DFT results

γ-Si3N4 (space group Fd-3m), at 6 GPa by PBE0@PBE => computed lowest direct bandgap 5.533 eV; vs measured: Si3N4 (c (cubic), Fd-3m) at ambient pressure: band gap = 4.8 eV